Task: estimate the LAK result for the (001) face of lutetium niobate (LuNbO4) (P21) (16.0 Å film).
Answer: conduction band minimum below the vacuum level 1.23 eV